First-principles data

[OFR2] Ni2Se3 (R-3c): near-Fermi-level density of states (DOS, window half-width ≈ 0.2 eV) = 0.585 states/eV per atom
[HSE06] Co3Mn2Si (Cmmm), (010) surface, 11.9 Å thick film: near-Fermi-level density of states (DOS, window half-width ≈ 0.2 eV) = 0.299 states/eV per atom, spin polarisation near the Fermi level = 5.75 %, maximum spin magnetic moment on a single atom = 3.957 Bohr magnetons
[HSE06] Al5Co2Ni2Pt (P4/mmm), (110) surface, 8.0 Å thick film: near-Fermi-level density of states (DOS, window half-width ≈ 0.2 eV) = 0.220 states/eV per atom
[SCAN+rVV10] AlMo2Ti3 (P4/mmm): near-Fermi-level density of states (DOS, window half-width ≈ 0.2 eV) = 0.945 states/eV per atom
[HSE06] Mo4Zr (I4/m), (100) surface, 3.6 Å thick film: near-Fermi-level density of states (DOS, window half-width ≈ 0.2 eV) = 0.756 states/eV per atom
[BLYP] AlSc2Si2 (P4/mbm): near-Fermi-level density of states (DOS, window half-width ≈ 0.2 eV) = 0.330 states/eV per atom
[HSE06] Au6GeSr (R-3m), (11-20) surface, 6.9 Å thick film: near-Fermi-level density of states (DOS, window half-width ≈ 0.2 eV) = 0.146 states/eV per atom
[PBEsol] CoCu2Ni3, (0001)-cut slab, approximately 12 Å thick, with Pt on the outermost Ni sites: near-Fermi-level density of states (DOS, window half-width ≈ 0.2 eV) = 0.920 states/eV per atom, maximum spin magnetic moment on a single atom = 1.756 Bohr magnetons
[r2SCAN] Au3Sb2 (R-3m), (11-20) surface, 4.0 Å film: near-Fermi-level density of states (DOS, window half-width ≈ 0.2 eV) = 0.408 states/eV per atom
[PBEsol] Fe4Mn (I4/mmm): near-Fermi-level density of states (DOS, window half-width ≈ 0.2 eV) = 1.039 states/eV per atom, spin polarisation near the Fermi level = 45.04 %, maximum spin magnetic moment on a single atom = 2.210 Bohr magnetons
[HSE06] Al5Cu2Ni2Ru, (110)-cut slab, ≈8-Å-thick layer, indices in the ordered crystal's lattice basis: near-Fermi-level density of states (DOS, window half-width ≈ 0.2 eV) = 0.283 states/eV per atom
[PBEsol] AuBaBi2Pt (P21/m), (010) surface, 9.8 Å thick film: near-Fermi-level density of states (DOS, window half-width ≈ 0.2 eV) = 0.444 states/eV per atom